First-principles data

| compound | symmetry | theory | incompressibility [GPa] |
|---|---|---|---|
| CuCoCrO4 | P4_122, no. 91 | r²SCAN+U | 195 |
| ScZrTa2C4 | I4/mmm | DFT-r2SCAN | 270 |
| YNi4B | P6/mmm, no. 191 | DFT-r2SCAN | 174 |
| Co4AgGa5 | P4/mmm, no. 123 | DFT-r2SCAN | 147 |
| Mg4Rh3Pd | I4/mmm, no. 139 | DFT-r2SCAN | 123 |
| NiPt5 | C2/m, no. 12 | DFT-r2SCAN | 247 |
| ZnV2O4 | P1, no. 1 | r²SCAN+U | 190 |
| CoSeO3·H2O | P2_1/c, no. 14 | r²SCAN+U+rVV10 | 35 |